{"compound": "gas-phase reaction InH2(OEt) → InH2 + OEt", "method": "ωB97M-V//PBE0-D3(BJ)", "remark": "not checked against measurements", "bond dissociation enthalpy (BDE) at 298 K [kJ/mol]": 323.7, "Gibbs energy change on reaction at 298 K and 1 bar [kJ/mol]": 275, "Gibbs energy change on reaction at 500 K and 1 bar [kJ/mol]": 242, "Gibbs energy change on reaction at 700 K and 1 bar [kJ/mol]": 209}
{"compound": "W (110), bare", "system": "reaction MoCp2H2 → MoH(C5H5)2* + H* (MoCp2H2 = bis(cyclopentadienyl)dihydridomolybdenum) at a full inhibitor layer of acetic acid (bound by AcOH → C2H3O2* + ½ H2; 7.4 per nm²), 1.48 nm² periodic slab model", "method": "r2SCAN+rVV10", "remark": "not checked against measurements; from a constrained structure, not a true saddle; the inhibitors move aside, over an unknown barrier", "TS energy relative to separated reactants [eV]": 4.93, "barrier height measured from the adsorbed state [eV]": 5.45, "ETS(inhibited) − ETS(uninhibited), each at its best site [eV]": 10.00}
{"compound": "sapphire (Al2O3)", "system": "defect pair of Si replacing Al and a vacant O site, charge state +1", "method": "r2SCAN", "remark": "such values missed their lab check", "initial-state O 1s core-level shift ΔEB with respect to the perfect crystal for the atom at 3.0 Å from the defect centre [eV]": 0.42, "initial-state O 1s core-level shift ΔEB with respect to the perfect crystal for the atom at 3.2 Å from the defect centre [eV]": 0.65, "initial-state O 1s core-level shift ΔEB with respect to the perfect crystal for the atom at 3.4 Å from the defect centre [eV]": 0.59}
{"compound": "AlH2(EtCp) adsorbed on Al/Ni-terminated NiAl(110)", "method": "detailed balance with unit sticking on r2SCAN+rVV10//rev-vdW-DF2", "remark": "the same calculation in rev-vdW-DF2 missed its lab check on binding energies; some starts fell apart, so it may be short-lived", "lg(k_des/s⁻¹) at T = 200 °C": -11.0, "lg(k_des/s⁻¹) at T = 300 °C": -6.0, "lg(k_des/s⁻¹) at T = 400 °C": -2.6}
{"compound": "the reaction Al(N(CH3)2)2Cl* → Al(N(CH3)2)2* + Cl* on Al-terminated Al3Ti(110)", "method": "rev-vdW-DF2", "remark": "this method puts whole depositions too far uphill", "energy of reaction with all species adsorbed separately [eV]": 0.33}
{"compound": "pair of neutral Ga and Bi atoms in vacuum", "system": "most stable electronic state found within the spin-unrestricted approach", "method": "scalar-relativistic r2SCAN", "remark": "spin-contaminated, so the true ground state's may differ", "number of spin-up minus spin-down electrons with the atoms 0.4 Å apart": 0.00, "number of spin-up minus spin-down electrons with the atoms 0.45 Å apart": 0.00, "number of spin-up minus spin-down electrons with the atoms 0.5 Å apart": 0.00}
{"compound": "free-standing HfO2 slab (parent phase: monoclinic P21/c, orientation: (-111), cation layers: 6)", "system": "bare, doped with 2 N for O and 1 O vacancy per 44 Å² cell, dopants in the second cation layer", "method": "r2SCAN+rVV10", "remark": "this method missed its lab check", "dopant E_seg vs. mid-film position (favorable if negative) [eV per N]": -0.164}
{"compound": "bare anatase TiO2(101)", "system": "top Ti atom (originally bonded to 5 O) carrying 1 Me2amd (the surface has 1 H on its O atoms; Me2amd = N,N'-dimethylacetamidinate), in-plane supercell area: 1.55 nm2", "method": "r2SCAN+rVV10", "remark": "a state may be metastable", "Bader charge of the Ti atom [e]": 2.34, "Q_Bader(ligands, total) [e]": -0.44, "Δz of the Ti atom (positive outward) [Å]": 0.15, "shortest Ti–surface bond length [Å]": 1.86, "number of bonds anchoring the titanium atom to the surface that remain": 5}
{"compound": "the aqueous conversion of [SnF(OH)4(H2O)]⁻ (octahedral, singlet) to [SnF(OH)4]⁻ (trigonal bipyramidal, singlet)", "system": "balanced by liquid water", "method": "LC-ωPBE-D3(BJ)/SMD//B3LYP-D4 with no outer waters", "remark": "not checked against measurements", "standard Gibbs free energy change at 25 °C [kJ/mol]": -6.7}
{"compound": "Si-O bond cleavage in Si(OH)3-OB(OH)2 (a borosilicate glass cluster model) by HF with H3O⁺ in aqueous solution", "system": "3 extra explicit H2O, [preassociated etchant] = 1 M, associative mechanism", "method": "ωB97M-V/SMD//B3LYP-D4", "remark": "this method missed its lab check; the change with temperature is unreliable", "Gibbs free energy barrier at 80 °C (largest rise from the reactants or any preceding minimum) [kJ/mol]": 67.6, "log10 of the pseudo-first-order Eyring rate constant per bond in s⁻¹ at 80 °C and 1 mol/L preassociated etchant": 2.9}
{"compound": "InAs (indium arsenide)", "system": "Ti replacing In", "method": "DD-RSH-CAM", "remark": "spin-orbit coupling matters here, and is left out; less sure for a partly filled d or f shell; this method missed its lab check", "(+1/0) thermodynamic transition level above the valence band edge [eV]": 0.12, "(+1/0) thermodynamic transition level below the conduction band edge [eV]": 0.41}
{"compound": "TiAlN2 (titanium aluminum nitride)", "space_group": "I41/amd", "system": "Sn diffusion via vacancies, atomically ordered alloy, impurity substituting for nitrogen and paired with a vacant nitrogen site", "method": "RPBE on r2SCAN geometries", "remark": "not checked against measurements; activation energies built on it missed their lab check", "diffusion barrier along [010] [eV]": 3.32, "upper bound on the 3D migration barrier [eV]": 3.34, "highest transition-state energy among the impurity hops, referenced to the ground-state impurity–vacancy complex [eV]": 2.05}
{"compound": "BaAlGeF", "space_group": "P4/nmm", "system": "crystal structure from r2SCAN", "method": "LAK + Boltzmann transport with a constant mean free path", "remark": "not checked against measurements", "orbital MR (B ⊥ I, Bλ = 100 T nm, three-axis average) [%]": 7.2, "orbital MR (B ⊥ I, Bλ = 1000 T nm, three-axis average) [%]": 220, "longitudinal Lorentz-force magnetoresistance Δρ/ρ0 (three-axis mean, B × mean free path = 100 T nm) [%]": 5.4, "longitudinal Lorentz-force magnetoresistance Δρ/ρ0 (three-axis mean, B × mean free path = 1000 T nm) [%]": 37}
{"compound": "pair of neutral Rh and Bi atoms in vacuum", "system": "pair potential normalized to the Coulomb repulsion of the bare nuclei, lowest electronic state obtained", "method": "scalar-relativistic r2SCAN", "remark": "not checked against measurements; lacks spin-orbit coupling, which matters here", "screening function at an interatomic distance of 1.2 Å": 0.00301, "screening function at an interatomic distance of 1.3 Å": 0.00211, "screening function at an interatomic distance of 1.4 Å": 0.00147, "screening function at an interatomic distance of 1.5 Å": 0.000997, "screening function at an interatomic distance of 1.6 Å": 0.000651, "screening function at an interatomic distance of 1.8 Å": 0.000228}
{"compound": "TaN (tantalum nitride)", "space_group": "P-6m2", "system": "interstitial B diffusion, at rest B takes a site of N and pushes that atom out, in the fastest direction, within the (001) plane, under 1 bar each of B2H6 and H2, as if the solution stayed dilute and no compound formed", "method": "PBEsol + harmonic transition-state theory on rescaled r2SCAN geometries and vibrations", "remark": "not checked against measurements; reaching this path from the most stable site may cost more", "common logarithm of the permeability coefficient in atoms per metre per second at 100 °C": -47.7, "common logarithm of the permeability coefficient in atoms per metre per second at 400 °C": -14.1, "common logarithm of the permeability coefficient in atoms per metre per second at 800 °C": 1.5}
{"compound": "gas-phase dissociative attachment (e + SnH3(NCO) → NCO + SnH3⁻)", "method": "ωB97M-V//ωB97X-D3(BJ)", "remark": "not checked against measurements", "0 K thermochemical threshold energy [eV]": 2.01}
{"compound": "amorphous Si3N4 with F and NH surface densities of 4.3 and 4.3 nm⁻², respectively", "system": "etch step (*N)2SiF2 + COF2(g) → (*N)SiF3 + *N(COF) (COF2 breaking the Si-N back bond; once the site has reacted with 1 HF), Si site, starting coordination 2 F (1.58, 1.58 Å) + 2 N (1.72, 1.74 Å), rupture of the 1.72 Å bond, lateral cell area 1.16 nm²", "method": "HSE06-D3(BJ)//r2SCAN+rVV10", "remark": "not checked against measurements; one patch of a glass that a learned potential made; one site of one small amorphous model; the surface is metastable, as it has a lower form", "pre-reaction adsorption energy (negative = favorable) [eV]": -0.40, "reaction energy from separated reactants to product at the most favorable site found [eV]": -1.46}
{"compound": "amorphous In-Ga-Zn oxide (In:Ga:Zn = 5:1:6)", "system": "In atom (neighbours O at 2.05, 2.12, 2.17, 2.17 and 2.20 Å; nearest metal Zn at 2.96 Å; 2.46 Å from the defect) at an O vacancy (charge +2; the missing O was bonded to 3 In; nearest metals In at 2.3 Å, In at 2.5 Å, In at 3.0 Å, In at 3.2 Å and In at 3.3 Å)", "method": "r2SCAN", "remark": "such values missed their lab check, which had only other elements; a learned potential made the glass; includes a lasting rearrangement of the glass; the sign means little, as η is near 1", "indium-115 quadrupolar coupling C_Q [MHz]": 306, "asymmetry ηQ of the quadrupole coupling tensor": 0.90}
{"compound": "TaC", "space_group": "Fm-3m", "system": "Mo migration by the vacancy mechanism, on Ta's site, paired with a vacancy of Ta", "method": "PBEsol on r2SCAN geometries", "remark": "not checked against measurements; a lower path may be missing; activation energies built on it missed their lab check", "activation energy for migration in three dimensions [eV]": 5.28, "highest transition-state energy among the impurity hops, referenced to the ground-state impurity–vacancy complex [eV]": 4.83}
{"compound": "WOCl4 on Ir(111) precovered with 0.25 ML O in fcc sites, (2×2) cell", "system": "coverage 0.98 per nm², reacted: split into WOCl3 (on Ir and O) and Cl (on Ir), 1 W-Cl bond opened", "method": "rev-vdW-DF2", "remark": "not checked against measurements; other products may be lower", "energy change on reactive adsorption of the gas-phase molecule (negative if exothermic) [eV]": -2.62}
{"compound": "indium gallium oxide (amorphous, 1 In per 5 Ga)", "system": "O atom (neighbours Ga at 1.84 Å (which has 5 O), Ga at 1.86 Å (4 O), Ga at 2.06 Å (5 O); 2.51 Å from the defect) at interstitial H (charge -1; as H on metal; nearest metals Ga at 1.6 Å, Ga at 2.6 Å, Ga at 3.1 Å, Ga at 3.2 Å and Ga at 3.3 Å)", "method": "r2SCAN", "remark": "not checked against measurements; a learned potential made the glass; usually not the lowest form at this charge; without the cell's charged background, about 0.2 eV higher per unit of positive charge; with the core hole its sign may differ", "ΔEB(O 1s, initial state) with respect to the pristine-film O average [eV]": -0.09, "defect-induced initial-state shift in the O 1s binding energy of the same atom [eV]": -0.75}
{"compound": "amorphous In-Ga-Zn-O (In:Ga:Zn = 4:2:3)", "system": "O atom (bonded to 1 In and 2 Zn; to 1 In and 3 Zn without the defect; 2.32 Å from the defect) at an O vacancy (charge +2; the missing O was bonded to 2 In, 1 Ga and 1 Zn; nearest metals Zn at 1.8 Å, Ga at 2.5 Å, In at 2.6 Å, In at 2.7 Å and Zn at 3.5 Å)", "method": "r2SCAN", "remark": "such values missed their lab check; a learned potential made the glass; the structure isn't a minimum in HSE06", "¹⁷O quadrupole coupling constant (C_Q) [MHz]": 4.34, "asymmetry ηQ of the quadrupole coupling tensor": 0.31}
{"compound": "CH3NCH2/Ni(111) adsorption system", "method": "optB88-vdW//rev-vdW-DF2", "remark": "the same calculation in rev-vdW-DF2 missed its lab check", "chemisorption or physisorption energy (negative if bound) [eV]": -1.32, "formation energy w.r.t. CH4(g) + NH3(g) + H2(g) [eV]": 1.73}
{"compound": "reaction tmm* → CH2C(CH)CH2* + H* on Ru/Si-terminated CsCl-type RuSi(110)", "system": "tmm: trimethylenemethane", "method": "rev-vdW-DF2", "remark": "this method missed its lab check", "activation energy (Ea) relative to the adsorbed reactant state [eV]": 1.08}